Computed values

sX-LDA gives bismuth selenobromide [#156] a calculated E_gap of 1.68 eV. When BiSeBr (Pnma) is measured, the optical gap is 1.54 eV (light polarised E perpendicular to c). HISS+SOC gives a (110) slab of ordered AlP0.5As0.5 (~8 Å thick, outermost As replaced by N) a calculated E_gap of 2.23 eV. HSE06 gives Co4CaSrB4 [#22] a calculated E_gap of 0.00 eV. HSE06 predicts that a (100) slab of Pd3W (~9 Å thick ({0001} of the parent hexagonal lattice), outermost Pd replaced by Au) has a calculated E_gap of 0.00 eV.